At the r²SCAN level, an In atom (bonded to 4 O; to 5 O without the defect; 2.77 Å from the defect) at interstitial H (charge -1; as H on metal; nearest metals In at 1.8 Å, In at 2.2 Å, Ga at 2.6 Å, In at 2.8 Å and In at 3.4 Å) in amorphous 3:1:1 indium-gallium-zinc oxide (remark: not checked against measurements; a learned potential made the glass; usually not the lowest form at this charge; includes a lasting rearrangement of the glass; without the cell's charged background, about 0.2 eV higher per unit of positive charge; with the core hole its sign may differ) shows an initial-state In 1s binding-energy shift (relative to its element's mean in the defect-free film) of -0.05 eV and an initial-state In 1s binding-energy shift (relative to the same atom without the defect) of -0.22 eV.
At the r²SCAN level, an In atom (neighbours O at 2.04, 2.05, 2.09, 2.13 and 2.21 Å; nearest metal Ga at 2.99 Å; 3.76 Å from the defect) at an O vacancy (charge +2; the missing O was bonded to 4 In; nearest metals In at 2.2 Å, In at 2.2 Å, In at 2.7 Å, In at 3.4 Å and In at 3.7 Å) in amorphous 4:1:1 indium-gallium-zinc oxide (remark: not checked against measurements; a learned potential made the glass; includes a lasting rearrangement of the glass; without the cell's charged background, about 0.2 eV higher per unit of positive charge; with the core hole its sign may differ) shows an initial-state In 1s binding-energy shift (relative to its element's mean in the defect-free film) of -0.69 eV and an initial-state In 1s binding-energy shift (relative to the same atom without the defect) of -0.65 eV.
According to r²SCAN, an In atom (bonded to 5 O and 1 H; to 6 O without the defect; 2.05 Å from the defect) at an O vacancy holding one H (charge +1; as H on metal; the missing O was bonded to 3 In and 1 Zn; nearest metals In at 2.0 Å, In at 2.4 Å, In at 2.5 Å, Zn at 2.9 Å and In at 3.4 Å) in amorphous In-Ga-Zn oxide (In:Ga:Zn = 5:1:3) (remark: not checked against measurements; a learned potential made the glass; the structure isn't a minimum in HSE06; without the cell's charged background, about 0.2 eV higher per unit of positive charge; with the core hole its sign may differ) has an initial-state In 1s binding-energy shift (relative to its element's mean in the defect-free film) of 0.30 eV and an initial-state In 1s binding-energy shift (relative to the same atom without the defect) of 0.04 eV.
According to r²SCAN, an In atom (bonded to 4 O; to 5 O without the defect; 2.02 Å from the defect) at an O vacancy (charge 0; the missing O was bonded to 2 In and 1 Ga; nearest metals Ga at 1.6 Å, In at 2.0 Å, In at 2.2 Å, Ga at 3.0 Å and In at 3.5 Å) in amorphous In-Ga oxide (In:Ga = 3:1) (remark: not checked against measurements; a learned potential made the glass; with the core hole its sign may differ) has an initial-state In 1s binding-energy shift (relative to its element's mean in the defect-free film) of 0.20 eV and an initial-state In 1s binding-energy shift (relative to the same atom without the defect) of 0.49 eV.
At the r²SCAN level, an In atom (bonded to 5 O; 3.37 Å from the defect) at an O vacancy (charge +2; the missing O was bonded to 3 In and 1 Ga; nearest metals In at 2.0 Å, In at 2.4 Å, In at 2.7 Å, Ga at 2.9 Å and In at 3.2 Å) in amorphous 4:2:3 indium-gallium-zinc oxide (remark: not checked against measurements; a learned potential made the glass; without the cell's charged background, about 0.2 eV higher per unit of positive charge; with the core hole its sign may differ) shows an initial-state In 1s binding-energy shift (relative to its element's mean in the defect-free film) of 0.21 eV and an initial-state In 1s binding-energy shift (relative to the same atom without the defect) of 0.31 eV.
At the r²SCAN level, an In atom (bonded to 4 O; to 5 O without the defect; 2.62 Å from the defect) at an O vacancy (charge 0; the missing O was bonded to 2 In and 1 Ga; nearest metals Ga at 1.8 Å, In at 2.1 Å, In at 2.6 Å, In at 3.1 Å and In at 3.2 Å) in amorphous In-Ga-Zn oxide (In:Ga:Zn = 10:1:1) (remark: not checked against measurements; a learned potential made the glass; it may ionize in a larger cell; with the core hole its sign may differ) shows an initial-state In 1s binding-energy shift (relative to its element's mean in the defect-free film) of 0.45 eV and an initial-state In 1s binding-energy shift (relative to the same atom without the defect) of 0.34 eV.
According to r²SCAN, an In atom (bonded to 6 O; 3.48 Å from the defect) at an O vacancy holding one H (charge -1; as H on metal; the missing O was bonded to 1 In, 1 Ga and 2 Zn; nearest metals Ga at 1.9 Å, Zn at 2.4 Å, Zn at 2.5 Å, In at 2.9 Å and Ga at 3.4 Å) in melt-quenched amorphous InGaZnO4 (quench rate 270 K/ps) (remark: not checked against measurements; a learned potential made the glass; it may ionize in a larger cell; metals trap two of the electrons, and in HSE06 such forms are almost never as stable as charge +1; without the cell's charged background, about 0.2 eV higher per unit of positive charge; with the core hole its sign may differ) has an initial-state In 1s binding-energy shift (relative to its element's mean in the defect-free film) of -0.17 eV and an initial-state In 1s binding-energy shift (relative to the same atom without the defect) of 0.32 eV.
At the r²SCAN level, an In atom (bonded to 4 O and 1 H; to 5 O without the defect; 2.06 Å from the defect) at interstitial H (charge -1; as H on metal; nearest metals Zn at 1.6 Å, In at 2.1 Å, Zn at 2.5 Å, Ga at 2.5 Å and Zn at 3.2 Å) in amorphous 2:1:2 indium-gallium-zinc oxide (remark: not checked against measurements; a learned potential made the glass; usually not the lowest form at this charge; includes a lasting rearrangement of the glass; without the cell's charged background, about 0.2 eV higher per unit of positive charge; with the core hole its sign may differ) shows an initial-state In 1s binding-energy shift (relative to its element's mean in the defect-free film) of -0.28 eV and an initial-state In 1s binding-energy shift (relative to the same atom without the defect) of 0.23 eV.
At the r²SCAN level, an In atom (bonded to 5 O; 3.83 Å from the defect) at interstitial H (charge -1; as a hydroxyl; nearest metals Ga at 2.4 Å, In at 2.6 Å, Ga at 2.9 Å, Ga at 3.0 Å and Ga at 3.1 Å) in amorphous ternary oxide containing indium and gallium in a mole ratio of 1 to 1 (remark: not checked against measurements; a learned potential made the glass; metals trap two of the electrons, and in HSE06 such forms are almost never as stable as charge +1; includes a lasting rearrangement of the glass; without the cell's charged background, about 0.2 eV higher per unit of positive charge; with the core hole its sign may differ) shows an initial-state In 1s binding-energy shift (relative to its element's mean in the defect-free film) of 0.21 eV and an initial-state In 1s binding-energy shift (relative to the same atom without the defect) of 0.06 eV.
At the r²SCAN level, an In atom (bonded to 6 O; to 5 O without the defect; 2.55 Å from the defect) at interstitial H (charge -1; as a hydroxyl; nearest metals Zn at 2.2 Å, Zn at 2.4 Å, In at 2.6 Å, In at 2.6 Å and In at 2.7 Å) in amorphous ternary oxide containing indium and zinc in a mole ratio of 1 to 1 (remark: not checked against measurements; a learned potential made the glass; metals trap two of the electrons, and in HSE06 such forms are almost never as stable as charge +1; includes a lasting rearrangement of the glass; without the cell's charged background, about 0.2 eV higher per unit of positive charge; with the core hole its sign may differ) shows an initial-state In 1s binding-energy shift (relative to its element's mean in the defect-free film) of -0.67 eV and an initial-state In 1s binding-energy shift (relative to the same atom without the defect) of -0.43 eV.
According to r²SCAN, an In atom (bonded to 5 O; 3.70 Å from the defect) at interstitial H (charge -1; as a hydroxyl; nearest metals Zn at 2.6 Å, In at 2.7 Å, In at 2.8 Å, Zn at 2.9 Å and In at 3.1 Å) in amorphous ternary oxide containing indium and zinc in a mole ratio of 2 to 1 (remark: not checked against measurements; a learned potential made the glass; it may ionize in a larger cell; metals trap two of the electrons, and in HSE06 such forms are almost never as stable as charge +1; without the cell's charged background, about 0.2 eV higher per unit of positive charge; with the core hole its sign may differ) has an initial-state In 1s binding-energy shift (relative to its element's mean in the defect-free film) of -0.08 eV and an initial-state In 1s binding-energy shift (relative to the same atom without the defect) of 0.04 eV.
According to r²SCAN, an In atom (with a share of the trapped electrons; neighbours O at 2.17, 2.19, 2.23 and 2.28 Å; nearest metal Zn at 2.66 Å; 1.89 Å from the defect) at an O vacancy (charge 0; the missing O was bonded to 1 In, 1 Ga and 2 Zn; nearest metals Zn at 1.6 Å, In at 1.9 Å, Zn at 2.3 Å, Ga at 2.5 Å and Zn at 3.2 Å) in amorphous 1:1:2 indium-gallium-zinc oxide (remark: not checked against measurements; a learned potential made the glass; it may ionize in a larger cell; includes a lasting rearrangement of the glass; with the core hole its sign may differ) has an initial-state In 1s binding-energy shift (relative to its element's mean in the defect-free film) of 0.07 eV and an initial-state In 1s binding-energy shift (relative to the same atom without the defect) of 0.16 eV.
According to r²SCAN, an In atom (bonded to 6 O; 3.64 Å from the defect) at interstitial H (charge -1; as a hydroxyl; nearest metals Ga at 2.4 Å, Ga at 2.7 Å, In at 2.7 Å, Ga at 2.8 Å and Ga at 3.1 Å) in amorphous 2:1:1 indium-gallium-zinc oxide (remark: not checked against measurements; a learned potential made the glass; the structure isn't a minimum in HSE06; it may ionize in a larger cell; metals trap two of the electrons, and in HSE06 such forms are almost never as stable as charge +1; without the cell's charged background, about 0.2 eV higher per unit of positive charge; with the core hole its sign may differ) has an initial-state In 1s binding-energy shift (relative to its element's mean in the defect-free film) of -0.71 eV and an initial-state In 1s binding-energy shift (relative to the same atom without the defect) of 0.03 eV.
At the r²SCAN level, an In atom (bonded to 5 O; to 6 O without the defect; 3.79 Å from the defect) at an O vacancy (charge 0; the missing O was bonded to 3 In and 1 Ga; nearest metals In at 1.3 Å, Ga at 2.0 Å, In at 2.4 Å, In at 2.5 Å and Zn at 3.1 Å) in amorphous 1:2:1 indium-gallium-zinc oxide (remark: not checked against measurements; a learned potential made the glass; with the core hole its sign may differ) shows an initial-state In 1s binding-energy shift (relative to its element's mean in the defect-free film) of 0.17 eV and an initial-state In 1s binding-energy shift (relative to the same atom without the defect) of -0.12 eV.
According to r²SCAN, an In atom (bonded to 5 O; 3.96 Å from the defect) at interstitial H (charge +1; as a hydroxyl; nearest metals In at 2.5 Å, In at 2.7 Å, In at 2.7 Å, Zn at 2.8 Å and Zn at 3.0 Å) in amorphous 5:1:6 indium-gallium-zinc oxide (remark: not checked against measurements; a learned potential made the glass; without the cell's charged background, about 0.2 eV higher per unit of positive charge; with the core hole its sign may differ) has an initial-state In 1s binding-energy shift (relative to its element's mean in the defect-free film) of -0.25 eV and an initial-state In 1s binding-energy shift (relative to the same atom without the defect) of -0.07 eV.
At the r²SCAN level, an In atom (bonded to 6 O; 3.57 Å from the defect) at an O vacancy holding one H (charge +1; as H on metal; the missing O was bonded to 2 In and 1 Ga; nearest metals Ga at 1.9 Å, In at 2.0 Å, In at 2.1 Å, Ga at 3.4 Å and In at 3.6 Å) in amorphous In-Ga oxide (In:Ga = 2:1) (remark: not checked against measurements; a learned potential made the glass; without the cell's charged background, about 0.2 eV higher per unit of positive charge; with the core hole its sign may differ) shows an initial-state In 1s binding-energy shift (relative to its element's mean in the defect-free film) of -0.33 eV and an initial-state In 1s binding-energy shift (relative to the same atom without the defect) of -0.04 eV.